DFT results

According to r2SCAN, Ba7Y3S2 (space group Cmmm) has a DOS within ~0.4 eV of EF of 1.544 states/eV per atom. At the BLYP level, LaMnC2 (space group P41) shows a DOS within ~0.4 eV of EF of 0.474 states/eV per atom, a spin polarisation of the electronic states near the Fermi level of -51.12 % and a largest local magnetic moment (spin contribution) of 2.422 μ_B. According to r2SCAN+SOC, In4CuO7 (space group C2/m) has a DOS within ~0.4 eV of EF of 0.080 states/eV per atom. At the mBEEF level, CuZrF6 (space group P-3) shows a DOS within ~0.4 eV of EF of 0.276 states/eV per atom, a spin polarisation of the electronic states near the Fermi level of -100 % and a largest local magnetic moment (spin contribution) of 0.787 μ_B.